Simulation summary

Task: estimate the DFT-r2SCAN result for an O atom (bonded to 2 In and 1 Zn; 3.97 Å from the defect) at interstitial H (charge -1; as a hydroxyl; nearest metals Ga at 2.6 Å, Zn at 2.6 Å, Zn at 2.8 Å, In at 2.9 Å and In at 3.1 Å) in amorphous InGaZnO4 (a-InGaZnO4) (remark: not checked against measurements; a learned potential made the glass; metals trap two of the electrons, and in HSE06 such forms are almost never as stable as charge +1; without the cell's charged background, about 0.2 eV higher per unit of positive charge; with the core hole its sign may differ).
Answer: initial-state O 1s core-level binding energy shift relative to the O average in the defect-free film -1.05 eV and O 1s binding energy shift in the initial-state approximation, relative to the same atom without the defect 0.01 eV

Q: What does PBE0-D3(BJ)//ωB97X-D3(BJ) give for the gas-phase dissociative electron attachment e⁻ + MoO2Cl(NEtMe) → MoOCl(NEtMe)⁻ + O (remark: not checked against measurements)?
A: The 0 K thermochemical threshold energy is 5.15 eV.

Task: estimate the PBE0-D3(BJ) result for the gas-phase reaction YCl2(OEt) → YCl2 + OEt (remark: not checked against measurements).
Answer: reaction enthalpy for bond cleavage at 298 K 468.9 kJ/mol and molar reaction entropy Δ_rS_m at 298 K and 1 bar 167 J/(mol K)

Task: estimate the PBEsol + dilute-defect thermodynamics with r²SCAN vibrations result for a Hf interstitial (Hf_i) in tetragonal Al3Hf (space group No. 139) (D022-type, most favourable hollow-site position identified, excluding dumbbell configurations) (remark: not checked against measurements).
Answer: log10 of the equilibrium defect site fraction (per lattice site) at 400 °C, on-stoichiometry -28.5, log10 ceq (per lattice site) at 400 °C, Al-rich by 0.2 at.% -36.1 and log10 ceq (per lattice site) at 400 °C, Hf-rich by 0.2 at.% -23.9

Task: estimate the RPBE result for F at the Ir(111)/Ti(0001) coincidence interface (one impurity atom per 1.02 nm², near-coincidence match of 16:13 surface cells, in-plane rotation 13.9°, misfit accommodated by straining the titanium 2.7% and 2.7%) (remark: the same calculation in r2SCAN missed its lab check; an idealized interface, with no sites tried inside the Ti; the interface's composition is only metastable; a lower structure may exist; a lower, rearranged form isn't counted; the conductor would break within itself first).
Answer: ΔW_sep per solute atom (Rice-Wang), solute on the Ti fracture surface, negative for embrittlement -2.16 eV

Task: estimate the ωB97M-V/SMD//B3LYP-D4 with 12 explicit outer waters result for aqueous [NbOCl2(OH)2(H2O)]⁻ (octahedral, singlet).
Answer: Σq_IAO(outer H2O) -0.07 e

Task: estimate the transition-state theory on HSE06-D3(BJ)//r²SCAN+rVV10 result for the reaction O-H* + Hf(NEtMe)4 → O-Hf(NEtMe)3* + HNEtMe (Hf(NEtMe)4 = tetrakis(ethylmethylamido)hafnium) at a full inhibitor layer of (dimethylamino)trimethylsilane (bound by SiMe3(NMe2) + H* → SiC3H9* + C2H7N; 2.8 per nm²), less one molecule per cell, on amorphous SiO2 surface with an OH density of 4.1 nm⁻² (supercell area 1.45 nm², p_gas = 10 Pa) (remark: not checked against measurements; from a constrained structure, not a true saddle; one patch of a glass that a learned potential made; the slab has a lower form; with estimated vibrations).
Answer: log10 of the net rate per site in s⁻¹ at 150 °C, ignoring competing reactions -3.5, log10 of the net rate per site in s⁻¹ at 250 °C, ignoring competing reactions -4.4 and log10 of the net rate per site in s⁻¹ at 350 °C, ignoring competing reactions -4.9

Task: estimate the HSE06 on r²SCAN+rVV10 geometries result for a substrate-free HfO2 film 6 cation layers thick, cut parallel to the (010) plane of the monoclinic P21/c crystal (surface loading of 4 H2O for every 26 Å² of each face) (remark: the same calculation in r2SCAN+rVV10 missed its lab check).
Answer: surface energy σ (mean of both faces, relative to the crystal and free H2O at 0 K) -0.80 J m⁻² and mean H2O uptake energy per molecule, relative to the adsorbate-free film (negative if downhill) -0.919 eV

Task: estimate the PBE0-D3(BJ)//ωB97X-D3(BJ) result for the gas-phase ion-pair formation e⁻ + GaF3(C2H4) → GaF3⁻ + C2H4⁺ + e⁻ (remark: not checked against measurements).
Answer: 0 K thermochemical threshold energy 9.05 eV

Q: What does r²SCAN-D4//ωB97X-D3(BJ) give for gaseous SiH(OSiH3) (name: hydrido(siloxo)silicon) (remark: not checked against measurements)?
A: The vertical ionisation energy (VIE) is 8.74 eV, the IE_ad is 8.14 eV, the electron affinity (vertical) is 0.68 eV, the adiabatic electron affinity EA_ad is 0.95 eV and the anion VDE is 1.16 eV.

Q: What does r²SCAN ΔSCF give for the Ni interstitial (Ni_i) in diamond cubic Si (space group No. 227) (charge 0, atom: Si with 1 Ni at 2.29 Å and 4 Si at 2.34 to 2.42 Å, 2.3 Å from the defect) (remark: such values missed their lab check; one k-point can split like atoms by about 0.3 eV; the frozen core may make Si's shifts 10 to 20% too large)?
A: The Si 2p core-level binding energy shift from the defect-free crystal is 0.04 eV, the initial-state term of ΔEB(Si 2p) (defective minus perfect crystal) is 0.07 eV and the final-state contribution to the Si 2p core-level shift relative to the perfect crystal is -0.03 eV.

Q: What does DFT-HSE06 give for Mn on Zr's site in monoclinic ZrO2 (space group P21/c) (in its lowest form at each charge) (remark: the supercell may bias an open shell's anisotropy; not checked against measurements)?
A: The slope of the defect formation energy versus biaxial strain in the (001) plane (tensile positive) for charge state 0 is 181 meV/% and the ∂E_form/∂ε for [100] uniaxial loading with free lateral relaxation, tensile strain positive, charge 0 is 33 meV/%.

Task: estimate the DFT-PBEsol result for randomly placed C atoms on Si sites in NiSi2 (space group Fm-3m) (12.1 per 100 lattice sites, or 18% of the Si sites) (remark: the lattice partly rebuilt itself on relaxing; a cell changed shape, which a film might not allow; not fully relaxed).
Answer: typical spacing from one carbon atom to the closest other carbon atom 3.01 Å, typical separation of C from its nearest Ni neighbour 1.98 Å, typical separation of C from its nearest Si neighbour 1.90 Å, typical spacing from one nickel atom to the closest other nickel atom 2.95 Å, typical separation of Ni from its nearest Si neighbour 2.26 Å and typical spacing from one silicon atom to the closest other silicon atom 2.52 Å

Task: estimate the ωB97M-V/SMD//B3LYP-D4 result for the aqueous oxidation of the Si-Ge bond of Si(OSiH3)(GeH3)2-GeH3 (a cluster model of SiGe under its native oxide) by HO2⁻ (3 further explicit waters, etchant at 1 mol/L, multistep oxidation) (remark: this method missed its lab check).
Answer: ΔG of the reactant complex vs. separated reactants (25 °C) 24.5 kJ/mol, G_rel of the intermediate (adduct, 25 °C, separated reactants as reference) -3.3 kJ/mol, ΔG(TS2) vs. separated reactants (Ge–O forming, Si–Ge and O–O breaking, H transfer, 25 °C) 18.3 kJ/mol and Gibbs free energy of the product complex relative to the separated reactants at 25 °C -447.8 kJ/mol

Q: What does rev-vdW-DF2//r²SCAN+rVV10 give for the etch step (*NH)2(*O)SiF + H2O(g) → (*NH)(*O)SiF(OH) + *NH2 (H2O breaking the Si-N back bond) on a-Si2N2O (1.7 NH2 nm⁻², 3.4 OH nm⁻², 3.4 NH nm⁻²) (starting coordination of the Si site: 1 F at 1.59 Å + 1 O at 1.64 Å + 2 N at 1.69, 1.71 Å, scissile bond 1.71 Å, A_cell = 1.18 nm²) (remark: not checked against measurements; one patch of a glass that a learned potential made; one site of one small amorphous model; the surface is metastable, as it has a lower form)?
A: The energy of adsorption before reaction (negative = favourable) is -0.50 eV.

Task: estimate the PBEsol ΔSCF on r²SCAN+rVV10 geometries result for a surface Ru atom (bonded to 6 Al and 4 Ru, and to Hf of the adsorbate; 0.1 Å below the adsorbate-free surface's top heavy atom) beside reacted HfCl4 (split into Cl3Hf (on Al and Ru) and Cl (on Al and Ru)) on bare RuAl(110) (coverage 1.00 per nm²) (remark: its lab check passed, but had no case like this; other products may be lower).
Answer: Ru 3d5/2 CLS relative to the substrate component 0.14 eV

Q: What does r²SCAN+rVV10//rev-vdW-DF2 give for the loss of CH3CH(CH2)CH3 from Ti(CH3CH(CH2)CH3)Br3* to form TiBr3* + CH3CH(CH2)CH3* on γ-TiAl(110) (Al-terminated) (remark: this method puts whole depositions too far uphill; the energy of spin polarization is rev-vdW-DF2's; the slab's lower magnetic state isn't used)?
A: The reaction energy with each species adsorbed separately is 0.31 eV.

Q: What does HSE06 ΔSCF give for a Si atom (bonded to 2 O at 1.60 to 1.62 Å, 1 N at 1.72 Å and 1 Si at 2.39 Å; bonded to the added N; 0.6 Å into the Si from the interface) at a regular Si-Si bond with added H and NH2 (charge 0; 0.4 Å into the Si from the interface) in a stack of SiO2 on Si(001) (model 2) (remark: atoms' shifts narrowly missed their lab check; one small model of the interface; the frozen core made Si's shifts 12% too large in test molecules)?
A: The silicon 2p core-electron binding energy relative to its average inside the Si with the defect absent is 2.09 eV.

Task: estimate the ωB97M-V//ωB97X-D3(BJ) result for the gas-phase reaction MoH2Cp2 + SiH3NHSiH3 → MoH(N(SiH3)2)Cp2 + H2 (second reactant: a molecular model of an imide bridge; surface modeled: silicon nitride) (remark: not checked against measurements).
Answer: enthalpy of the singlet transition state relative to the separated reactants at 298 K 224.1 kJ/mol

Q: What does a mean-field microkinetic model on optB88-vdW//rev-vdW-DF2 (worse than guessing on published processes) give for thermal ALD of Al3Sc on Al/Sc-terminated Al3Sc(111) from Sc(N(CH3)2)3, then Al(CH3)2Cl, then H2 (doses: 10 Pa for 2 s then 100 Pa for 10 s then 100 Pa for 10 s, with 5 s purges) (remark: this model missed its lab check; growth from the precursor alone may be false; the model has no sink for the precursor's carbon, so any that stays limits growth; saturation is unsure, as dense layers rebuild the surface; no growth of Al3Sc, with solid ScN favoured; that may be false, as this functional puts deposition too far uphill)?
A: The net Al deposition per ALD cycle at 100 °C is 0.00 atoms/nm² and the net Sc deposition per ALD cycle at 100 °C is 0.00 atoms/nm².

Task: estimate the B3LYP-D4/C-PCM result for the first saddle point along the Si–N bond-breaking path for Si(NH2)3-NHCH3 (SiCN cluster model) + F⁻ in water (3 further explicit waters, etchant at 1 mol/L, associative path; at this point: Si-F forms).
Answer: r(Si–N_leaving) 1.777 Å, imaginary-mode frequency νi (magnitude) 156 1/cm, interatomic distance r(Si-F) for the developing bond 2.362 Å and ∠(incoming group···central atom–leaving group) 176 °

Task: estimate the B2GP-PLYP-D3(BJ)//ωB97X-D3(BJ) result for gaseous Mo(CNMe) (name: (methyl isocyanide)molybdenum) (remark: a ground state's spin is unsure; spin-contaminated).
Answer: vertical ionisation energy (VIE) 6.30 eV

Q: What does PBEsol on HSE06 geometries give for Na at the Ga position (Na_Ga) in β-Ga2O3 (charge -1, spin 1/2, on the Ga site with 6 O at a mean 2.00 Å, about C1 symmetry, nucleus: Ga with 6 O at 1.94 to 2.07 Å, 4.45 Å from the atom with the most spin) (remark: the isotropic part lacks core polarization)?
A: The isotropic hf interaction constant a of ⁶⁹Ga is -7.69 MHz and the anisotropic part (A∥ − a_iso)/2 of the ⁶⁹Ga hyperfine interaction is 0.93 MHz.

Task: estimate the harmonic transition-state theory on optB88-vdW//rev-vdW-DF2 result for the decomposition of surface-bound CH3OH to surface-bound CH2OH and H on Mo(110) with 7.1 coadsorbed F atoms per nm² (surface cell area 1.12 nm²) (remark: the same calculation in rev-vdW-DF2 missed its lab check on clean surfaces' barriers; the barrier may be too high, as the path starts above the reactants' lowest state; the layer rearranges into a higher form than its reference, and a lower one may exist).
Answer: base-10 logarithm of the forward reaction rate constant in s⁻¹ at 200 °C 2.3, base-10 logarithm of the forward reaction rate constant in s⁻¹ at 300 °C 4.1 and base-10 logarithm of the forward reaction rate constant in s⁻¹ at 400 °C 5.4